Simulation summary

Formula	System	Method	Remark	Result
bare Cu(100) surface	reaction [C4H9S]* + MoCl5 → Cl* + [C4H9S]MoCl4 at a full inhibitor layer of butanethiol (bound by BuSH → C4H9S* + ½ H2; 5.9 per nm²), less one molecule per cell,, surface cell area 1.01 nm²	rev-vdW-DF2//r²SCAN+rVV10	not checked against measurements; the reference layer relaxed to a lower form; the top may be a constrained point on the way into the layer	apparent activation energy relative to the separated reactants -0.97 eV
methylated amorphous SiO2 (a model of SiOCH), with 2.8 Si-CH3 and 1.4 OH per nm², carrying the product of Mo(CO)6 → Mo(CO)5* + CO	reaction Mo(CO)5* + H2 → Mo(CO)4(H2)* + CO, 1.45 nm² cell	optB88-vdW//r²SCAN+rVV10	not checked against measurements; one patch of a glass that a learned potential made; the slab may have a lower form	reaction energy with the products still adsorbed, referenced to the separated reactants 1.00 eV; overall reaction energy, separated reactants to separated products 1.25 eV; by-product desorption energy 0.26 eV
a-HfO2 slab with 6.7 surface OH per nm²	trichloro(cyclopentadienyl)hafnium adsorbed on a full inhibitor layer of acetylacetone (enol) (bound by Hacac + OH* → C5H7O2* + H2O; 3.3 per nm²), surface cell area 1.19 nm²	r²SCAN+rVV10	not checked against measurements; one patch of a glass that a learned potential made	molecular adsorption energy, E(surface + molecule) − E(surface) − E(molecule) -0.58 eV
bare TiN(100)	reaction [C6H5O3P]H* + MoCl5 → [C6H5O3P]MoCl4* + HCl at a full inhibitor layer of phenylphosphonic acid (bound by PhPO3H2 → PC6H6O3* + ½ H2; 4.5 per nm²), less one molecule per cell,, 1.78 nm² cell	rev-vdW-DF2//r²SCAN+rVV10	not checked against measurements	reaction energy with the products still adsorbed, referenced to the separated reactants 0.63 eV; overall reaction energy, separated reactants to separated products 0.43 eV
bare W(110)	reaction AlCl3 → AlCl2* + Cl* at a full inhibitor layer of butanethiol (bound by BuSH → C4H9S* + ½ H2; 6.1 per nm²), 1.48 nm² cell, gas at 10 Pa	transition-state theory on r²SCAN+rVV10	not checked against measurements; from a constrained structure, not a true saddle; the inhibitors move aside, over an unknown barrier; the top may be a constrained point on the way into the layer; with estimated vibrations	log10 of the net rate per site in s⁻¹ at 150 °C, ignoring competing reactions -28.9; log10 of the net rate per site in s⁻¹ at 250 °C, ignoring competing reactions -23.2; log10 of the net rate per site in s⁻¹ at 350 °C, ignoring competing reactions -19.3
a-Ta2O5 slab with 4.7 surface OH per nm²	reaction O-H* + MoCl5 → O-MoCl4* + HCl at a full inhibitor layer of trimethoxy(propyl)silane (bound by Si(nPr)(OMe)3 + H* → SiC5H13O2* + CH4O; 1.6 per nm²), 1.27 nm² supercell, gas pressure 10 Pa	transition-state theory on rev-vdW-DF2//r²SCAN+rVV10	not checked against measurements; one patch of a glass that a learned potential made; the slab has a lower form; with estimated vibrations	Arrhenius activation energy of the surface reaction starting from the adsorbed state at 400 °C 1.23 eV; base-10 logarithm of the unimolecular rate constant from the adsorbed state in s⁻¹ at 400 °C 4.0; decadic logarithm of the reaction probability per incident molecule at 400 °C -6.3
bare Ru(0001) surface	reaction Hf(NMe2)4 → Hf(NMe2)3* + NMe2* (Hf(NMe2)4 = tetrakis(dimethylamido)hafnium) at a full inhibitor layer of (dimethylamino)dimethyl(octyl)silane (bound by SiMe2(nOct)(NMe2) → SiC12H28N* + ½ H2; 1.9 per nm²), less one molecule per cell,, surface cell area 1.57 nm²	r²SCAN+rVV10	not checked against measurements; the reference layer relaxed to a lower form	apparent activation energy relative to the separated reactants 0.35 eV; activation barrier from the adsorbed state 1.58 eV; transition-state energy difference between the inhibited and uninhibited surfaces (inhibited − uninhibited, each at its best site) 3.55 eV; reaction energy with the products still adsorbed, referenced to the separated reactants -0.04 eV
Cu2O(100) with 5.6 bridging OH per nm² (a model of copper's native oxide), carrying the product of O-H* + CoCp2 → O-Co(C5H5)* + CpH	reaction Co(C5H5)* + H2 → CoH* + CpH, 1.43 nm² supercell, gas pressure 10 Pa	transition-state theory on HSE06-D3(BJ)//r²SCAN+rVV10	not checked against measurements; its electronic state is in doubt; the precursor's own reaction is doubtful	Arrhenius activation energy for desorption of the gaseous product at 250 °C 0.89 eV; log10[k_des(product) (s⁻¹)] at 250 °C 9.7
AlN(0001), with NH2 on three in four of the top Al atoms and NH3 on the rest, carrying the product of Ru(chd)(CO)3 → Ru(chd)(CO)2* + CO	reaction Ru(chd)(CO)2* + H2 → Ru(chd)(CO)2(H2) (which leaves the surface), surface cell area 1.00 nm²	optB88-vdW//r²SCAN+rVV10	not checked against measurements; a barrierless path may exist; the polar slab has an unscreened field; the surface rearranged as it relaxed	activation barrier from the adsorbed state 0.47 eV; apparent activation energy relative to the separated reactants 0.11 eV
disordered RuO2 adlayer on Ru(0001) with surface OH coverage of 3.8 per nm² (model of native RuOx on Ru)	reaction O-H* + RuCp2 → O-Ru(C5H5)* + CpH (RuCp2 = bis(cyclopentadienyl)ruthenium), surface cell area 1.57 nm²	r²SCAN+rVV10	one patch of a glass that a learned potential made	H–C separation at the saddle point for the bond that forms 1.34 angstrom; Ru–O separation at the saddle point for the bond that forms 2.06 angstrom; d_TS(O–H) of the bond cleaved in the reaction 1.26 angstrom; smallest of the 5 scissile ruthenium–carbon bond distances at the transition state 2.18 angstrom; longest ruthenium–carbon distance in the transition state among the 5 such bonds broken in the reaction 2.97 angstrom; lower bound on the imaginary frequency along the reaction coordinate at the transition state 1231 cm^-1
CoSi2(111) terminating in a Si-Co-Si sandwich layer, without adsorbates	reaction Hf(NMe2)4 → Hf(NMe2)3* + NMe2* (Hf(NMe2)4 = tetrakis(dimethylamido)hafnium) at a full inhibitor layer of butanethiol (bound by BuSH → C4H9S* + H*; 3.6 per nm²), less one molecule per cell,, surface cell area 1.10 nm²	optB88-vdW//r²SCAN+rVV10	not checked against measurements; an unconfirmed saddle	apparent activation energy relative to the separated reactants 0.34 eV; activation barrier from the adsorbed state 1.73 eV; transition-state energy difference between the inhibited and uninhibited surfaces (inhibited − uninhibited, each at its best site) 2.85 eV
Si(100)-(2×1), with one H on each dimer atom, carrying the product of Si-H* + Ru(C6H6)(chd) → Si-Ru(C6H6)(chd·H)*	reaction Ru(C6H6)(chd·H)* + H2 → Ru(chd·H)(H2)* + C6H6 (with the co-reactant's H-H bond parted), 1.18 nm² cell	rev-vdW-DF2//r²SCAN+rVV10	not checked against measurements	overall reaction energy, separated reactants to separated products -0.20 eV
wurtzite-type CoO(0001) surface with a bridging OH coverage of 5.7 nm⁻² (model of the native oxide of Co)	reaction O-H* + Ru(tmm)(CO)3 → O-Ru(CO)3(tmm·H)* (Ru(tmm)(CO)3 = tricarbonyl(trimethylenemethane)ruthenium) at a full inhibitor layer of (dimethylamino)trimethylsilane (bound by SiMe3(NMe2) + H* → SiC3H9* + C2H7N; 2.8 per nm²), 1.40 nm² supercell, gas pressure 10 Pa	transition-state theory on HSE06-D3(BJ)//r²SCAN+rVV10	not checked against measurements; from a constrained structure, not a true saddle; with estimated vibrations	base-10 logarithm of the unimolecular rate constant from the adsorbed state in s⁻¹ at 250 °C -34.2
bare Mo(110)	triisobutylaluminium adsorbed on a full inhibitor layer of butanethiol (bound by BuSH → C4H9S* + ½ H2; 5.9 per nm²), less one molecule per cell,, 1.54 nm² cell	transition-state theory on optB88-vdW//r²SCAN+rVV10	not checked against measurements; with estimated vibrations	decadic logarithm of the molecular desorption rate constant in s⁻¹ at 150 °C 9.0; decadic logarithm of the molecular desorption rate constant in s⁻¹ at 250 °C 11.0; decadic logarithm of the molecular desorption rate constant in s⁻¹ at 350 °C 12.4
amorphous Si3N4 surface with 4.3 NH2 nm⁻² and 4.3 NH nm⁻²	reaction N-H* + Hf(NMe2)4 → N-Hf(NMe2)3* + HNMe2 (Hf(NMe2)4 = tetrakis(dimethylamido)hafnium) at a full inhibitor layer of benzoic acid (bound by PhCOOH + NH2* → C7H5O2* + NH3; 4.3 per nm²), less one molecule per cell,, 1.16 nm² supercell, gas pressure 10 Pa	transition-state theory on ωB97M-V//r²SCAN+rVV10	not checked against measurements; a higher saddle may lie on the way; its edge-sharing tetrahedra may be unusually reactive; one patch of a glass that a learned potential made; the slab has a lower form; with estimated vibrations	Arrhenius activation energy of the surface reaction starting from the adsorbed state at 250 °C 3.35 eV; base-10 logarithm of the unimolecular rate constant from the adsorbed state in s⁻¹ at 250 °C -23.7; log10 of the rate constant of the reverse reaction in s⁻¹ at 250 °C 5.9; decadic logarithm of the reaction probability per incident molecule at 250 °C -36.0
bare a-Al2O3	(1-ethyl-1,4-cyclohexadiene)(ethylbenzene)ruthenium adsorbed, surface cell area 1.11 nm²	optB88-vdW//r²SCAN+rVV10	not checked against measurements; crowded by its periodic images; includes a rearrangement of the surface; one patch of a glass that a learned potential made	molecular adsorption energy, E(surface + molecule) − E(surface) − E(molecule) -2.09 eV
bare C54-TiSi2(001)	MoCl5 adsorbed on a full inhibitor layer of ethanol (bound by EtOH → C2H5O* + H*; 5.1 per nm²), 1.57 nm² cell, gas at 10 Pa	transition-state theory on optB88-vdW//r²SCAN+rVV10	not checked against measurements; the adsorbed precursor is ionized, so this holds only at about one per cell; the slab has a lower form; with estimated vibrations	log10 of the equilibrium site occupancy (fraction of sites) by the intact molecule at 400 °C, neglecting reactions -3.0
Si-OH/Ge-H-terminated Si0.5Ge0.5(100), every dimer having OH on its Si and H on its Ge, on alternate sides of the row	inhibitor layer of aniline (bound by aniline → C6H6N* + H*, opening a bond of the surface), surface cell area 1.22 nm²	optB88-vdW//r²SCAN+rVV10	r2SCAN+rVV10 missed its lab check on layers' densities and losses; this layer may not form	reaction energy per newly adsorbed molecule as the surface density rises from 0 to 0.8 molecules/nm² -0.96 eV
amorphous MoO3, OH coverage 4.1 nm⁻² (native MoOx model)	reaction Ru(cymene)(chd) → C16H21Ru* + H* (by C-H scission; Ru(cymene)(chd) = (1,3-cyclohexadiene)(p-cymene)ruthenium), surface cell area 1.46 nm²	r²SCAN+rVV10	not checked against measurements; its electronic state is in doubt; one patch of a glass that a learned potential made	ΔE_r for forming the adsorbed products from the non-interacting reactants, with the surface annealed -1.82 eV
Ge(100)-(2×1), with one H on each dimer atom	reaction Ru(tmm)(CO)3 → Ru(tmm)(CO)2* + CO (Ru(tmm)(CO)3 = tricarbonyl(trimethylenemethane)ruthenium), 1.28 nm² cell, gas at 10 Pa	transition-state theory on rev-vdW-DF2//r²SCAN+rVV10	this method missed its lab check on sticking probabilities; with estimated vibrations	log10 of the net rate per site in s⁻¹ at 150 °C, ignoring competing reactions -14.3; log10 of the net rate per site in s⁻¹ at 250 °C, ignoring competing reactions -11.4; log10 of the net rate per site in s⁻¹ at 350 °C, ignoring competing reactions -9.4; log10 of the net rate per site in s⁻¹ at 450 °C, ignoring competing reactions -8.0
bare Pt(111) surface	reaction C2H3O2* + H2 → AcOH + H* at a full inhibitor layer of acetic acid (bound by AcOH → C2H3O2* + ½ H2; 7.2 per nm²), surface cell area 1.67 nm²	r²SCAN+rVV10	this method missed its lab check on layers' densities and losses	apparent activation energy relative to the separated reactants 0.16 eV; highest barrier measured from an on-path minimum 0.41 eV; reaction energy with the products still adsorbed, referenced to the separated reactants -0.57 eV; overall reaction energy, separated reactants to separated products 0.07 eV; by-product desorption energy 0.64 eV
amorphous WO3 with 4.1 OH per nm² (a model of tungsten's native oxide), carrying the product of MoO2(acac)2 → MoO2(acac)* + acac*	H2 adsorbed, 1.46 nm² supercell, gas pressure 10 Pa	transition-state theory on r²SCAN+rVV10	not checked against measurements; one patch of a glass that a learned potential made; the precursor's own reaction is doubtful	log10 of the equilibrium site occupancy (fraction of sites) by the intact molecule at 250 °C, neglecting reactions -7.6
hydroxylated m-ZrO2(-111), bridging OH coverage 4.5 nm⁻²	MoCl5 adsorbed on a full inhibitor layer of ethanol (bound by EtOH + OH* → C2H5O* + H2O; 4.5 per nm²), 1.33 nm² supercell, gas pressure 10 Pa	transition-state theory on optB88-vdW//r²SCAN+rVV10	not checked against measurements; with estimated vibrations	log10 of the equilibrium site occupancy (fraction of sites) by the intact molecule at 400 °C, neglecting reactions -7.7